Simulation summary

Mo1 N2 Nb1 (#162) | vdW-DF-cx (remark: doubtful: it includes the strain energy of another functional's geometry) | energy of mixing from MoN and NbN in the P63/mmc structure -16.23 meV/atom